Simulation summary

hexagonal CW in P-6m2, #187, free-standing 1.06 nm diameter [0001] nanowire, W12C12 per period, 24 atoms in total by DFT-r2SCAN (remark: magnetic here, unlike the bulk, perhaps spuriously) → average change in bond distances from the unrelaxed bulk cut to the optimized geometry -2.1 %, greatest width of the nanowire between atomic centres 8.6 Å
reduced-density amorphous InGaZnO4 (ρ = 5.53 g cm⁻³), In atom (bonded to 6 O at 2.11 to 2.31 Å), undefected host, quenched structure no. 3 by r2SCAN with semicore states (remark: such values missed their lab check, which had only other elements; a learned potential made the glass) → ¹¹⁵In nuclear quadrupole coupling constant (C_Q) 145 MHz